Simulation summary

* Zn3Cu4MgLa2 in P-4m2, #115: DFT (r2SCAN) reflection dip wavelength λ_dip 390 nm, R at the reflectance dip 42 %
* TaVGeC in P63mc: DFT (r2SCAN) reflection dip wavelength λ_dip 620 nm, R at the reflectance dip 46 %
* Mg12In3Ga in P4/mmm: DFT (r2SCAN) reflection dip wavelength λ_dip 520 nm, R at the reflectance dip 79 %
* Pt5RhLa6 in C2/m, #12: DFT (r2SCAN) reflection dip wavelength λ_dip 480 nm, R at the reflectance dip 34 %
* CuBa2Te2F2 in P-4m2, #115: r²SCAN+rVV10 reflection dip wavelength λ_dip 510 nm, R at the reflectance dip 11 %
* IrSrAs in P2_13, #198: DFT (r2SCAN) reflection dip wavelength λ_dip 670 nm, R at the reflectance dip 40 %
* Ga4InCu3Ca2 in P-4m2, #115: DFT (r2SCAN) reflection dip wavelength λ_dip 400 nm, R at the reflectance dip 43 %
* Ba2LaRh in R3m: DFT (r2SCAN) reflection dip wavelength λ_dip 480 nm, R at the reflectance dip 42 %
* Au2In3Al in P-4m2: DFT (r2SCAN) reflection dip wavelength λ_dip 650 nm, R at the reflectance dip 47 %
* SnPtMg3 in C2/m, #12: DFT (r2SCAN) reflection dip wavelength λ_dip 670 nm, R at the reflectance dip 56 %
* FeTi6Sb2 in P-62m, #189: DFT (r2SCAN) reflection dip wavelength λ_dip 510 nm, R at the reflectance dip 47 %
* AuCa2Ge2Si in Fmmm, #69: DFT (r2SCAN) reflection dip wavelength λ_dip 720 nm, R at the reflectance dip 38 %
* Ti2PdAl8 in P4/mmm: DFT (r2SCAN) reflection dip wavelength λ_dip 390 nm, R at the reflectance dip 49 %
* Ba4AsI2Cl in P2/m: r²SCAN+rVV10 reflection dip wavelength λ_dip 670 nm, R at the reflectance dip 3 %
* Sc2NiGa8 in P4/mmm: DFT (r2SCAN) reflection dip wavelength λ_dip 740 nm, R at the reflectance dip 60 %
* La2Pd4AlSn3 in P-4m2: DFT (r2SCAN) reflection dip wavelength λ_dip 400 nm, R at the reflectance dip 30 %